orthorhombic CsPo (Pbam) | r²SCAN | heat of formation: -0.95 eV atom⁻¹
orthorhombic Ru2Pt3Ag3 (Pmm2) | SevenNet-l3i5 (machine-learned potential) | heat of formation: 0.27 eV atom⁻¹
tetragonal MnMo7 (P4/mmm) | PET-OMat-S (machine-learned potential) | heat of formation: 0.06 eV atom⁻¹
Mn2Al3Ga3 (P2/m) | HSE06 (remark: doubtful: it includes the strain energy of another functional's geometry) | heat of formation: 0.03 eV atom⁻¹
tetragonal Ba2Au3Se2Te2 (I4/mmm) | MS-B86bl (remark: doubtful: it includes the strain energy of another functional's geometry) | heat of formation: -0.73 eV atom⁻¹
tetragonal PbTa7O9 (P4/mmm) | r²SCAN | heat of formation: -2.21 eV atom⁻¹
trigonal Hf3ZrSe7Te (P3m1) | r²SCAN (remark: doubtful: it includes the strain energy of another functional's geometry) | heat of formation: -1.50 eV atom⁻¹
C20H12I2N4O4 (Cc) | HSE06+D3(BJ) (remark: doubtful: it includes the strain energy of another functional's geometry) | heat of formation: -0.11 eV atom⁻¹
AsCl5 (P21/c) | rVV10 | heat of formation: -0.59 eV atom⁻¹
monoclinic Sc2In2N3F3 (C2) | PET-MAD-S 1.6+D3(BJ) (machine-learned potential) | heat of formation: -2.03 eV atom⁻¹
Ta4Nb3W (P4/mmm) | PBEsol | heat of formation: -0.02 eV atom⁻¹
InRuNi2C (P4/mmm) | AM05 | heat of formation: -0.03 eV atom⁻¹
tetragonal Cs2SnCl4I2 (I4/mmm) | MACE-MPA-0 (machine-learned potential) | heat of formation: -1.46 eV atom⁻¹
W2TiS6 (P-6m2) | PET-OMat-S (machine-learned potential) (remark: doubtful: it includes the strain energy of another functional's geometry) | heat of formation: -0.92 eV atom⁻¹
hexagonal LaMgGa4 (P6/mmm) | r²SCAN | heat of formation: -0.50 eV atom⁻¹
VGa2 (P6222) | r²SCAN | heat of formation: -0.03 eV atom⁻¹